DFT results

Crystal, Symmetry, System, Functional, Result
As, -, "ultrathin sheet, strained -1% along both in-plane axes", PBE+D3, "mean in-plane stress, positive in tension -0.739 N/m"
PdCoOSe, No. 160, uniaxial strain ∥ [0001]: +1.5%, CHGNet 0.3.0 (machine-learned potential), volume 15 Å³ per atom